Calculated properties

WPt5 in P4/mmm by OFR2 → mean atomic volume 15.2 A^3/atom
rhombohedral Cd5Pb2Se7 in R3m by AM05 (remark: doubtful) → reciprocal of the direction-averaged inverse hole effective mass 1.586 m0